First-principles data

O-covered Mo(110) (0.50 ML, threefold sites, 2×1), Br atom (bonded to Hf) of intact adsorbed HfBr4, areal coverage of 0.89 per square nanometer by r2SCAN on r2SCAN+rVV10 geometries (remark: partly dissociated, with a bond stretched by over 18%) -> Bader charge of Br (ground state) -0.58 e, Bader charge of Br (with the core hole, counting its charge) 0.06 e, adsorbate's gain of Bader electrons with the core hole (which overstates the charge transfer) 0.70
β-Si3N4(0001) termination carrying 6.0 NH2 + 6.0 NH per nm², Br atom (bonded to Br, and to N of the surface; accepting an H bond from N) of intact adsorbed Br2, areal coverage of 0.67 per square nanometer by r2SCAN on r2SCAN+rVV10 geometries (remark: less sure, as electrons probably drifted into a level that the hole pulls down) -> Bader charge of Br (with the core hole, counting its charge) 0.37 e, adsorbate's gain of Bader electrons with the core hole (which overstates the charge transfer) 0.46
bare (100) face of MgO, Br atom (bonded to Mg of the surface; accepting an H bond from O) of reacted HBr (split into Br (on Mg) and H (on O)), areal coverage of 0.71 per square nanometer by r2SCAN on r2SCAN+rVV10 geometries (remark: other products may be lower) -> Bader charge of Br (ground state) -0.80 e, Bader charge of Br (with the core hole, counting its charge) 0.03 e, adsorbate's gain of Bader electrons with the core hole (which overstates the charge transfer) 0.17
hydroxylated (0001) surface of α-Al2O3 with a bridging OH density of 15.3 nm⁻², Br atom (in Br3Hf; bonded to Hf; accepting an H bond from O; Br-Hf 2.61 Å) of the adsorbed product of the step O-H* + HfBr4 → O-HfBr3* + HBr, areal coverage of 0.73 per square nanometer by r2SCAN on r2SCAN+rVV10 geometries (remark: the product may have lower forms) -> Bader charge of Br (ground state) -0.67 e, Bader charge of Br (with the core hole, counting its charge) 0.08 e, adsorbate's gain of Bader electrons with the core hole (which overstates the charge transfer) 0.18
AlN (10-10) face with all top aluminum sites singly occupied by NH2 and all top nitrogen sites singly occupied by hydrogen, Br atom (in AlBr2; bonded to Al; accepting 3 H bonds from N; one of 2 alike) of the adsorbed product of the step N-H* + AlBr3 → N-AlBr2* + HBr, areal coverage of 1.08 per square nanometer by r2SCAN on r2SCAN+rVV10 geometries (remark: the product may have lower forms) -> Bader charge of Br (ground state) -0.77 e, Bader charge of Br (with the core hole, counting its charge) 0.02 e, adsorbate's gain of Bader electrons with the core hole (which overstates the charge transfer) 0.18
α-cristobalite SiO2(101) surface with 2.4 OSi(CH3)3 and 2.4 OH groups per nm², Br atom (bonded to Hf; accepting an H bond from O; one of 4 alike) of intact adsorbed HfBr4, areal coverage of 0.61 per square nanometer by r2SCAN on r2SCAN+rVV10 geometries (remark: one of several forms of this termination) -> Bader charge of Br (ground state) -0.60 e, Bader charge of Br (with the core hole, counting its charge) 0.08 e, adsorbate's gain of Bader electrons with the core hole (which overstates the charge transfer) 0.14, range of the initial-state Br 3d5/2 shifts over the like atoms (highest less lowest) 0.42 eV